DFT results

Within DFT (r2SCAN), Zr2Mn2C3 (No. 12) is found to have a G of 126 GPa, an elastic modulus (E) of 297 GPa, a Poisson ratio of 0.18, a volumetric mass density of 6.35 g/cm³, a B of 153 GPa and a universal anisotropy index (5G_V/GR + KV/KR − 6) of 0.29.

Within r2SCAN+U, KFeAs2O7 (P-1) is found to have a G of 30.3 GPa, an elastic modulus (E) of 73.7 GPa, a Poisson ratio of 0.21, a volumetric mass density of 3.77 g/cm³, a B of 42.4 GPa and a universal anisotropy index (5G_V/GR + KV/KR − 6) of 0.74. As measured, it has a density of 3.799 g/cm³ (single crystal, calculated from X-ray cell, X-ray diffraction).

CaGa2Sb2 (No. 166) was studied in r2SCAN+rVV10, where its G equals 31.1 GPa, its elastic modulus (E) equals 77.3 GPa, its Poisson ratio equals 0.24, its volumetric mass density equals 5.11 g/cm³, its B equals 50.0 GPa and its universal anisotropy index (5G_V/GR + KV/KR − 6) equals 0.82.

Y4Ni2GaGe4 (No. 12) was studied in DFT (r2SCAN), where its G equals 59.7 GPa, its elastic modulus (E) equals 148 GPa, its Poisson ratio equals 0.24, its volumetric mass density equals 6.50 g/cm³, its B equals 95.3 GPa and its universal anisotropy index (5G_V/GR + KV/KR − 6) equals 0.32.

ScCo2RhB (No. 123) was studied in DFT (r2SCAN), where its G equals 90.4 GPa, its elastic modulus (E) equals 231 GPa, its Poisson ratio equals 0.28, its volumetric mass density equals 7.45 g/cm³, its B equals 173 GPa and its universal anisotropy index (5G_V/GR + KV/KR − 6) equals 0.71.

RhAl7 (Fm-3m) was studied in DFT (r2SCAN), where its G equals 44.8 GPa, its elastic modulus (E) equals 120 GPa, its Poisson ratio equals 0.33, its volumetric mass density equals 4.02 g/cm³, its B equals 120 GPa and its universal anisotropy index (5G_V/GR + KV/KR − 6) equals 1.0.

Within DFT (r2SCAN), VAgAl (No. 129) is found to have a G of 67.9 GPa, an elastic modulus (E) of 174 GPa, a Poisson ratio of 0.28, a volumetric mass density of 6.79 g/cm³, a B of 131 GPa and a universal anisotropy index (5G_V/GR + KV/KR − 6) of 0.67.

C20H30N10P2PtS2 (No. 2) was studied in r2SCAN+rVV10, where its G equals 5.3 GPa, its elastic modulus (E) equals 14.1 GPa, its Poisson ratio equals 0.33, its volumetric mass density equals 2.04 g/cm³, its B equals 13.7 GPa and its universal anisotropy index (5G_V/GR + KV/KR − 6) equals 3.0.

Mg3Pt4In (I4/mmm) was studied in DFT (r2SCAN), where its G equals 70.8 GPa, its elastic modulus (E) equals 183 GPa, its Poisson ratio equals 0.29, its volumetric mass density equals 12.6 g/cm³, its B equals 146 GPa and its universal anisotropy index (5G_V/GR + KV/KR − 6) equals 0.38.

Within r2SCAN+rVV10, monoclinic As2Se3 (P21/c) is found to have a G of 13.4 GPa, an elastic modulus (E) of 33.1 GPa, a Poisson ratio of 0.23, a volumetric mass density of 4.91 g/cm³, a B of 16.3 GPa and a universal anisotropy index (5G_V/GR + KV/KR − 6) of 3.6. Experiment gives it a density of 4.85 g/cm³ (monoclinic, single crystal, 293 K). Experiment gives As2Se3 (amorphous) a shear modulus of 7 GPa, a Poisson's ratio of 0.29 and a bulk modulus of 14.37 GPa (298 K, adiabatic). Experiment gives As2Se3 (amorphous, glass) a Young's modulus of 18.3 GPa.

Within DFT (r2SCAN), MnRh4Ga3 (No. 166) is found to have a G of 94.1 GPa, an elastic modulus (E) of 245 GPa, a Poisson ratio of 0.30, a volumetric mass density of 10.3 g/cm³, a B of 205 GPa and a universal anisotropy index (5G_V/GR + KV/KR − 6) of 0.05.

Within DFT (r2SCAN), CrP2 (No. 12) is found to have a G of 146 GPa, an elastic modulus (E) of 345 GPa, a Poisson ratio of 0.18, a volumetric mass density of 5.04 g/cm³, a B of 178 GPa and a universal anisotropy index (5G_V/GR + KV/KR − 6) of 0.14.

Within r2SCAN+rVV10, MoTeSe (P63mc) is found to have a G of 32.9 GPa, an elastic modulus (E) of 79.6 GPa, a Poisson ratio of 0.21, a volumetric mass density of 7.29 g/cm³, a B of 37.7 GPa and a universal anisotropy index (5G_V/GR + KV/KR − 6) of 2.5.

Within DFT (r2SCAN), Sr2Rh5Si4 (No. 69) is found to have a G of 58.6 GPa, an elastic modulus (E) of 152 GPa, a Poisson ratio of 0.30, a volumetric mass density of 6.79 g/cm³, a B of 121 GPa and a universal anisotropy index (5G_V/GR + KV/KR − 6) of 0.63.

CaBi7Ti6O24 (No. 1) was studied in DFT (r2SCAN), where its G equals 55.3 GPa, its elastic modulus (E) equals 137 GPa, its Poisson ratio equals 0.24, its volumetric mass density equals 7.44 g/cm³, its B equals 84.7 GPa and its universal anisotropy index (5G_V/GR + KV/KR − 6) equals 0.58.

Within DFT (r2SCAN), BaZrTeO6 (No. 163) is found to have a G of 38.0 GPa, an elastic modulus (E) of 99.8 GPa, a Poisson ratio of 0.31, a volumetric mass density of 5.15 g/cm³, a B of 79.3 GPa and a universal anisotropy index (5G_V/GR + KV/KR − 6) of 1.3.